{"compound": "one adsorbed Mo atom on a (0001)-oriented Ti substrate compressed by 3% along both in-plane directions", "method": "PBEsol", "remark": "probably depends on the cell's size; functionals disagree on its spin; the clean slab's structure differs between functionals", "adatom–Ti bond length (shortest) at the most stable site [Å]": 2.38, "adatom height at the lowest-energy site, relative to the outermost atom of the clean surface [Å]": 1.19, "absolute Hirshfeld spin moment of the adatom at its most stable site [μ_B]": 0.00}